- CaPd2NiGa4 (space group R-3m): N12 (remark: doubtful: it includes the strain energy of another functional's geometry) E_f -0.58 eV atom⁻¹
- La2Pt2SbP (space group P3m1): r²SCAN+SOC (remark: doubtful: it includes the strain energy of another functional's geometry) E_f -1.37 eV atom⁻¹
- RhZrMg (space group Pnma, orthorhombic): DFT (PBEsol) E_f -0.53 eV atom⁻¹
- Sb3Se4 (space group C2/m), sheet, 1 layer: rev-vdW-DF2 (remark: doubtful: it relaxed to a cell whose proportions differ from the given one's by over 8%) E_f -0.15 eV atom⁻¹
- Co3Cu4 (space group I4mm): PET-OMat-S (machine-learned potential) E_f 0.10 eV atom⁻¹
- B2 TlLa: mBEEF (remark: doubtful: it includes the strain energy of another functional's geometry) E_f -0.58 eV atom⁻¹
- Al8Cu2Co (space group C2/m, monoclinic): SevenNet-l3i5 (machine-learned potential) E_f -0.24 eV atom⁻¹
- Al3Co4Ta (space group I4/mmm, tetragonal): DFT (r2SCAN) E_f -0.51 eV atom⁻¹
- Al4InP2As3 (space group Imm2, orthorhombic): hybrid DFT (HSE06) E_f -0.59 eV atom⁻¹
- Nb2Ti3C5 (space group C2/m): hybrid DFT (HSE06) (remark: doubtful: it includes the strain energy of another functional's geometry) E_f -0.92 eV atom⁻¹
- Na6AsBi (space group P-6m2): optPBE-vdW (remark: doubtful: it includes the strain energy of another functional's geometry) E_f -0.43 eV atom⁻¹
- Al2MgSe4 (space group R-3m, rhombohedral): rVV10 E_f -0.96 eV atom⁻¹
- Zn5Zr4Ca (space group P4/mmm, tetragonal): PET-OMAD-S (machine-learned potential) E_f -0.27 eV atom⁻¹
- AlGaIn2Se6 (space group C2/c, monoclinic): DFT (LDA) (remark: doubtful: it includes the strain energy of another functional's geometry) E_f -0.53 eV atom⁻¹
- Ru2Ba3NaO9 (space group P63/mmc, hexagonal): DFT (r2SCAN) (remark: not the ground state) E_f -2.11 eV atom⁻¹
- Ti2ScSb (space group Cmcm, orthorhombic): hybrid DFT (HSE06) (remark: doubtful: it includes the strain energy of another functional's geometry) E_f -0.65 eV atom⁻¹